Simulation summary

compound & symmetry & system & functional & remark & result \\
\hline
Hf2Si (dihafnium silicide) & I4/mcm & - & optB88-vdW & doubtful & density of states within about 0.4 eV of the Fermi level 0.449 states/eV per atom \\
Pb2GeSi & I212121 & - & LAK & - & density of states within about 0.4 eV of the Fermi level 0.152 states/eV per atom \\
Fe2CoGe & C2/m & - & DFT (LDA) & - & density of states within about 0.4 eV of the Fermi level 1.204 states/eV per atom; spin polarisation near the Fermi level -57.22 %; largest spin moment on one atom 2.210 μB \\
Sc3Pt2Al & Immm & - & DFT-HSE06 & - & density of states within about 0.4 eV of the Fermi level 0.481 states/eV per atom \\
Ag2FeBr4 & Cmmm & - & optB88-vdW & - & density of states within about 0.4 eV of the Fermi level 0.427 states/eV per atom; spin polarisation near the Fermi level -97.26 %; largest spin moment on one atom 3.503 μB \\
Sr2CdAgIn2 & Cm & - & DFT-PBEsol & - & density of states within about 0.4 eV of the Fermi level 0.470 states/eV per atom; highest zone-centre vibration of the computed cell 151.5 cm⁻¹; energy of mixing from SrAgIn and SrCdIn in the Imm2 structure -4.148 meV/atom \\
La3YNi4 & Cm & - & HSEsol & - & density of states within about 0.4 eV of the Fermi level 0.578 states/eV per atom; energy of mixing from LaNi and YNi in the Cmcm structure 3.748 meV/atom \\
In2Sc3P5 & C2/m & - & DFT-r2SCAN & - & density of states within about 0.4 eV of the Fermi level 0.175 states/eV per atom \\
CuIr2Sn2 & C2/m & - & optPBE-vdW & - & density of states within about 0.4 eV of the Fermi level 0.535 states/eV per atom \\
Ba4Mg2PdAuSn4 & Imm2 & - & HSE12s & - & density of states within about 0.4 eV of the Fermi level 0.693 states/eV per atom \\
TaMo4 & P-1 & - & DFT-HSE06 & - & density of states within about 0.4 eV of the Fermi level 0.379 states/eV per atom \\
CrWCl5F & P1 & - & DFT-r2SCAN & not the ground state & density of states within about 0.4 eV of the Fermi level 0.508 states/eV per atom; spin polarisation near the Fermi level -19.90 %; largest spin moment on one atom 3.029 μB \\
Co6CuRuAl4 & I4mm & - & DFT (LDA) & - & density of states within about 0.4 eV of the Fermi level 1.045 states/eV per atom; spin polarisation near the Fermi level -39.77 %; largest spin moment on one atom 1.248 μB \\
Hf6ZrTiRh4 & I4mm & - & LAK & - & density of states within about 0.4 eV of the Fermi level 0.670 states/eV per atom \\
Ti2NbMo3N6 & R3 & - & DFT-r2SCAN & - & density of states within about 0.4 eV of the Fermi level 0.342 states/eV per atom \\
YZrCd2 & P4/mmm & - & DFT-r2SCAN & - & density of states within about 0.4 eV of the Fermi level 0.836 states/eV per atom; highest zone-centre vibration of the computed cell 175.4 cm⁻¹ \\
Rh2CuAl3 & P4/mmm & - & N12 & - & density of states within about 0.4 eV of the Fermi level 0.256 states/eV per atom \\
Ta2VCN2 & Ama2 & - & HISS+SOC & - & density of states within about 0.4 eV of the Fermi level 0.166 states/eV per atom \\
Ca3YAl8 & P3m1 & - & DFT-HSE06 & - & density of states within about 0.4 eV of the Fermi level 0.429 states/eV per atom \\
HfPd2Al & P4/mmm & - & DFT (LDA) & - & density of states within about 0.4 eV of the Fermi level 0.634 states/eV per atom \\
Hf5Cd & P4/mmm & - & DFT-r2SCAN & - & density of states within about 0.4 eV of the Fermi level 1.019 states/eV per atom; highest zone-centre vibration of the computed cell 147.6 cm⁻¹ \\
La4Sn3PbO4 & I4mm & - & BEEF-vdW & doubtful & density of states within about 0.4 eV of the Fermi level 0.327 states/eV per atom \\
K2AuBrCl3 & Amm2 & - & DFT-PBEsol & doubtful: a missing or small moment may come from starting with too little spin, or none & density of states within about 0.4 eV of the Fermi level 0.314 states/eV per atom \\
NiPt2Au9 & C2/m & +3% biaxial strain in the (001) plane, other dimensions held & DFT-HSE06 & - & density of states within about 0.4 eV of the Fermi level 0.375 states/eV per atom; energy relative to the unstrained cell 30.09 meV/atom; mean in-plane stress, positive in tension 8.721 GPa \\